Gd4GaSbS9 (Aea2, #41) by DFT (r2SCAN) => electron effective mass mn* (density of states) 3.9 m₀, 300 K effective density of conduction-band states NC 1.9e+20 cm^-3, energy separation to the next conduction band of the same spin 0.00 eV, hole effective mass 3.3 m₀, density of states effective mass of holes 5.2 m₀, effective valence band density of states (300 K) 3e+20 cm^-3